DFT results

formula & space group & system & lab value & theory & remark & result \\
\hline
BiSbS$_2$Te & P2/m & - & - & PBE+D3(BJ) & - & average electron effective mass 0.21 m0 \\
titanium molybdenum telluride TiMoTe$_4$ & P$\bar{6}$m2 & Bi-for-Te substitution (next to 3 Mo), 1 in 16 & - & rev-vdW-DF2 & - & cell length a 3.651 Å; c 13.65 Å; average distance from the impurity site to the 3 nearest atoms 2.872 Å; lattice volume change on a per-atom basis -0.113 % \\
BiSbSeTe2 & R3m & sheet, 1 layer & - & PBE+D3(BJ) & doubtful & ionization energy 5.16 eV \\
Hg$_3$Sn intermetallic & C2/m & - & - & PW91 & doubtful: it includes the strain energy of another functional's geometry & formation energy 0.09 eV per atom \\
alpha-gallium oxide(0001) slab & R$\bar{3}$c & 6.7 Å film & bulk Ga2O3 (α (corundum), R-3c): smallest direct gap = 5.3 eV & DFT-PBEsol & - & theoretical minimum direct band gap 3.198 eV \\
platinum nickel silicide PtNiSi & I$\bar{4}$m2 & (100) facet, 9.7 Å film & - & DFT-r2SCAN & - & electron work function 5.10 eV \\
In2AlGaO6 & R3 & - & - & DFT-PBE & doubtful: it includes the strain energy of another functional's geometry & formation energy -1.90 eV per atom \\
Ge$_2$SSe & Pmc2$_1$ & - & - & SevenNet-l3i5 (machine-learned potential) & doubtful: it includes the strain energy of another functional's geometry & formation energy -0.24 eV per atom \\
HfZrO4 & P-4m2 & neutral O vacancy (next to 2 Zr), 24-atom cell & - & HSE06@PBE & - & theoretical largest spacing between adjacent energy levels near the Fermi level 3.701 eV; theoretical energy gap between occupied and unoccupied states 2.071 eV \\
Co2Pd & - & (110) film, about 7 Å thick ({100} on the underlying cubic axes), with Ag for the outermost Pd & - & DFT-PBEsol & - & electron work function 4.76 eV \\
PdTeSe(11$\bar{2}$0) slab & P3m1 & 3.9 Å film & - & DFT-PBEsol & - & ionization energy 4.26 eV \\
Cs$_2$SnBr$_2$I$_4$(110) slab & Imm2 & 13.7 Å film & - & HSE06@PBE & - & ionization energy 6.45 eV \\
cesium oxide (Cs$_2$O) & R$\bar{3}$m & (11$\bar{2}$0) facet, 4.3 Å film & - & DFT-HSE06 & - & ionization energy 2.65 eV \\
SiGeC2 & P-4m2 & - & - & PET-OMAD-S (machine-learned potential) & - & mixing energy relative to SiC and GeC in the F$\bar{4}$3m structure 14.52 meV per atom \\
tantalum diarsenide (TaAs$_2$) & C2/m & neutral As vacancy (5-fold site), under -0.8% of biaxial strain in the (010) plane, 36-atom cell, As-rich & - & WC & doubtful: it includes the strain energy of another functional's geometry & energy of formation 3.11 eV \\
Ge$_7$C & P$\bar{3}$m1 & - & - & DFT-PBEsol & - & cell length a 3.829 Å; c 25.37 Å \\
lanthanum rhodium silicide LaRhSi$_3$ & I4mm & Ga-for-Si substitution (5-fold site), 1 in 15 & - & PET-OMat-S (machine-learned potential) & - & substitutional energy 0.15 eV \\
Co2IrAl3 & P-3m1 & - & - & MACE-MPA-0 (machine-learned potential) & - & transverse acoustic velocity v$_T$ in polycrystalline form 3.500 km/s; Debye temperature from elastic wave velocities 501.1 K \\
chalcopyrite CdGeP2 & I-42d & (110) surface, 4.0 Å film & - & DFT-PBEsol & - & avg. NN distance r$_{NN}$ 2.313 Å; distance between the top and bottom atomic planes of the slab 3.061 Å; separation of the closest pair of atoms 2.247 Å \\
In2Ga4P3Sb3 & Pmm2 & neutral Ga vacancy (next to 4 P), 24-atom cell, from the pure elements & - & DFT-PBE & doubtful: it includes the strain energy of another functional's geometry & energy of formation 2.85 eV \\
L10 NiFe(101) slab & - & 10.1 Å film & - & DFT-PBE & - & mean density of states in a window of roughly ±0.2 eV centred on E$_F$ 0.869 states/eV per atom; spin polarization near the Fermi level -57.90 %; maximum site-projected spin moment 2.749 μ_B \\
Fe$_4$CoNi$_3$ intermetallic & Cmmm & Pt-for-Ni substitution (site 3 of 3), 16.7% Pt & - & DFT-PBEsol & doubtful & spin polarization near the Fermi level -22.98 % \\
MoPI & P6$_3$mc & freestanding sheet, 2 layers & - & PBE+D3(BJ) & - & mean density of states in a window of roughly ±0.2 eV centred on E$_F$ 0.491 states/eV per atom \\
platinum (Pt) & Fm$\bar{3}$m & - & - & DFT-r2SCAN & - & mean density of states in a window of roughly ±0.2 eV centred on E$_F$ 1.818 states/eV per atom; mean Fermi speed 4.182 10⁵ m/s \\